Simulation summary

Ca2ZrSnN4 (P2/m, No. 10)
functional: MACE-MPA-0 (machine-learned potential)
formation energy: -0.96 eV per atom

half-Heusler ZrCoBi, +2% axial strain along [110] at fixed cross-section
functional: DFT (LDA)
ΔE vs. the undeformed cell: 5.332 meV/atom
uniaxial stress (tension positive): 4.408 GPa

ZrSn2O6 (P-31m, No. 162)
functional: LDA+U
lowest optical phonon frequency at Γ (imaginary shown as negative): 85.23 cm⁻¹

Sr2Mo4Si3GeC2 (I4mm, No. 107)
functional: BEEF-vdW
theoretical energy gap: 0.00 eV

CaBi2S4 (C2/m)
functional: hybrid DFT (HSE06)
theoretical energy gap: 2.05 eV

germanium diphosphide (GeP2) (Pa-3, No. 205), 16 GPa
functional: DFT-PBEsol
electronic density of states near the Fermi level (within about 0.4 eV): 0.184 states/eV per atom

BaIrBr6 (R-3m, No. 166)
functional: DFT (r2SCAN)
density ρ: 5.514 g/cc
mean distance to the closest neighbouring atom: 2.595 Å
a-axis length: 9.944 Å
unit-cell parameter c: 8.535 Å
mean first-shell distance ⟨R⟩ for the Br site: 2.473 Å

MnCoNiAl (F-43m, No. 216)
functional: DFT-PBEsol
lowest optical phonon frequency at Γ (imaginary shown as negative): 230.1 cm⁻¹

2H-tungsten diselenide, +3.6% shear, axes [11-20] and [1-100]
functional: rVV10
lowest optical phonon frequency at Γ (imaginary shown as negative): 19.92 cm⁻¹

MgHgTeSe (Pmm2, No. 25)
functional: PET-MAD-S 1.6 (machine-learned potential)
cell volume per atom: 31.2 Å3/atom

Ca2Zn2SiGe (P-6m2, No. 187)
functional: HSE12+SOC
lowest optical phonon frequency at Γ (imaginary shown as negative): 80.41 cm⁻¹

YNiC2 (Amm2, No. 38)
functional: DFT (LDA)
cell volume per atom: 11.5 Å3/atom